Simulation summary

## β-Si3N4(0001) with 6.0 NH2 and 6.0 NH per nm², band of the Si-C stretch of CH3 bonded to Si (mixed with the rock of CH3 bonded to Si; bend of NH bonded to two Si; one mode per cell) at the reacting site after the step N-H* + SiMe3Cl → N-SiMe3* + HCl, 1.5 nm² cell
r2SCAN+rVV10 results
remark: the product may have lower forms
mean length of the stretching bonds: 1.872 Å
Cartesian force constant between the bond's two atoms (along the bond): 14.4 eV/Å²

## amorphous mixed oxide of indium, gallium and zinc in the atomic proportions 5:1:3, O vacancy (charge +1; the missing O was bonded to 3 In and 1 Zn; nearest metals Zn at 1.8 Å, In at 2.1 Å, In at 2.2 Å, In at 2.8 Å and Zn at 3.0 Å)
r²SCAN results
remark: not checked against measurements; a learned potential made the glass; it may ionize in a larger cell; this form is never the stable one in HSE06
standard deviation of the whole ESR pattern from In, Ga and H hyperfine splittings: 158.2 mT
standard deviation of the whole ESR pattern from In, Ga and H hyperfine splittings (without the nucleus that adds most): 44.6 mT
participation ratio of the spin (as a share of a cell of about 170 atoms): 0.108

## the gas-phase dissociation ScCl2(NEtMe)⁺ (rearranged) → ScCl2⁺ + NEtMe
ωB97M-V//ωB97X-D3(BJ) results
remark: not checked against measurements
dissociation energy at 0 K: 3.01 eV

## N occupying the oxygen site in a-In2O3, former O site (4 × In, originally 2.06, 2.08, 2.19, 2.24 Å), EF at CB edge, vs. 1/2 N2 and 1/2 O2
DD-PBE0 results
remark: a learned potential made the glass; not checked against measurements, and a related check on crystals missed; one site in one model
formation energy (charge +1): 5.79 eV
formation energy (charge -1): 4.18 eV

## gas-phase dissociative ionization e⁻ + Se(vinyl)Cl → SeCl + C2H3⁺ + 2 e⁻
B2GP-PLYP-D3(BJ)//ωB97X-D3(BJ) results
remark: not checked against measurements
thermochemical threshold energy at 0 K: 11.60 eV

## reaction in which H2O2 oxidizes the Ge–Si bond of Ge(OSiH3)(SiH3)2-SiH3, a molecular model of SiGe underneath its native oxide, in water, stepwise oxidation mechanism, 3 additional explicit waters, etchant concentration 1 mol/L
ωB97M-V/SMD//B3LYP-D4 results
remark: this method missed its lab check
electronic energy of the reactant complex relative to the separated reactants: -33.5 kJ/mol
electronic energy of the first transition state relative to the separated reactants (Si-O forms and H transfer): 24.3 kJ/mol
electronic energy of the first intermediate relative to the separated reactants (with the bond whole): 11.0 kJ/mol
electronic energy of the second intermediate relative to the separated reactants (with the bond broken and nothing in its place): 4.6 kJ/mol
electronic energy of the third transition state relative to the separated reactants (Ge-O forms, O-O breaks and 2 H transfers): 35.7 kJ/mol
electronic energy of the product complex relative to the separated reactants: -481.6 kJ/mol

## adsorbate-free Si(100) with buckled Si-Si dimers in a p(2×2) arrangement, O atom (bonded to C, and to Si of the surface) of intact adsorbed HCOOH, adsorbate coverage of 0.85 per nm²
PBEsol ΔSCF on r2SCAN+rVV10 geometries results
remark: not checked against measurements; at best metastable, as a reacted form is lower
core-level O 1s binding-energy shift (relative to O bonded to C in gaseous HCOOH): -2.92 eV

## the reaction CH3CHNCH3* → CH3CNCH3* + H* on Ni/Si-terminated NiSi(111)
r2SCAN+rVV10//rev-vdW-DF2 results
remark: not checked against measurements
reaction energy (each species adsorbed separately): -0.07 eV

## Cu on Ga's site in free-standing monolayer GaS
HSE06 results
remark: such sites, shapes and spins missed their lab check
net spin moment (charge 0): 0.0 μB
distance from the Cu atom to its nearest neighbour, S (charge 0): 2.20 Å
Bader charge of the Cu atom (charge 0): 0.45 e
net spin moment (charge -1): 1 μB
distance from the Cu atom to its nearest neighbour, S (charge -1): 2.29 Å
Bader charge of the Cu atom (charge -1): 0.36 e

## adsorbate-free Ge(100)-p(2×2), buckled dimers, etch step (*Ge)2(*GeCl)GeCl → the surface without it + GeCl2(g) (GeCl2 leaving, with its neighbour's Cl; once the site has reacted with 1 Cl2), cell area 1.28 nm²
RPBE//r2SCAN+rVV10 results
remark: not checked against measurements; for the first to leave a perfect terrace; it's only for a move to another site; other bonds change too
reaction energy (to the adsorbed products, before desorption): 1.56 eV

## gaseous VO2⁺, singlet, cation of: vanadium dioxide
ωB97X-D3(BJ) results
Hirshfeld charge on the V atom: 1.28 e
Hirshfeld charge on each O atom: -0.14 e

## Nb (#229), free-standing [110] nanowire (d = 0.45 nm), 4 atoms per period
r²SCAN results
remark: this method missed its lab check on elements' work functions; magnetic here, unlike the bulk, perhaps spuriously
work function: 3.58 eV